Computed values

[rMGGAC] PtBaTeO6 in P312, No. 149 (remark: doubtful): hole effective mass (harmonic mean over directions) = 5.210 mₑ
[DFT (r2SCAN)] NbCsCl6 in R-3m, No. 166 (remark: doubtful): hole effective mass (harmonic mean over directions) = 2.102 mₑ
[DFT (r2SCAN)] Ag2GeS3 in Cmc21, No. 36: hole effective mass (harmonic mean over directions) = 0.968 mₑ
[DFT-PBEsol] SnMg6O8 in Fm-3m, No. 225, +0.75% biaxial strain in the (001) plane (remark: doubtful): hole effective mass (harmonic mean over directions) = 1.545 mₑ
[DFT (LDA)] ordered In0.5Al0.5S in I-42d, No. 122 (remark: doubtful: it relaxed to a cell whose proportions differ from the given one's by over 8%): hole effective mass (harmonic mean over directions) = 0.418 mₑ
[DFT-PBEsol] La6UO12 in R-3, +0.5% biaxial strain in the (0001) plane: hole effective mass (harmonic mean over directions) = 3.936 mₑ, strain energy = 0.648 meV per atom, mean in-plane stress σ_∥ (positive = tensile) = 1.214 GPa
[rVV10] C8H4N2 in P21/c, No. 14, at 3 GPa: hole effective mass (harmonic mean over directions) = 1.212 mₑ
[PBEsol+D3(BJ)] C12H6Te6 in C2/c, No. 15: hole effective mass (harmonic mean over directions) = 0.919 mₑ